Nb15 Rh1 (space group Pm-3m, No. 221) / r2SCAN meta-GGA / states at the Fermi level 1.04 per eV per atom
Pd1 Zn2 Zr1 (space group F-43m, No. 216) / r2SCAN meta-GGA / states at the Fermi level 0.37 per eV per atom
Cs2 Mg1 Se6 U2 (space group C2/m, No. 12) / r2SCAN+rVV10 / states at the Fermi level 0.23 per eV per atom
Hf2 P2 Pd1 (space group P6_3/mmc, No. 194) / r2SCAN meta-GGA / states at the Fermi level 0.18 per eV per atom
AlSn4 (space group P2/c) / r2SCAN meta-GGA / states at the Fermi level 0.46 per eV per atom
Co1 Ga1 Zn1 (space group Pmmm, No. 47) / r2SCAN meta-GGA / states at the Fermi level 0.25 per eV per atom
Ag1 La2 Mg4 Pd1 (space group Amm2, No. 38) / r2SCAN meta-GGA / states at the Fermi level 0.50 per eV per atom
As1 Cu2 O5 (space group Pnnm, No. 58) / r2SCAN meta-GGA / states at the Fermi level 0.33 per eV per atom
Ca5 Fe1 Mn7 O24 Sr3 (space group Cm, No. 8) / r2SCAN+U / states at the Fermi level 0.039 per eV per atom
Au2 La2 Zn3 (space group C2/m, No. 12) / r2SCAN meta-GGA / states at the Fermi level 0.51 per eV per atom
Al1 Ga2 Y2 (space group C2/m, No. 12) / r2SCAN meta-GGA / states at the Fermi level 0.47 per eV per atom
Pt1 Ti3 (space group Pm-3n, No. 223) / r2SCAN meta-GGA / states at the Fermi level 0.71 per eV per atom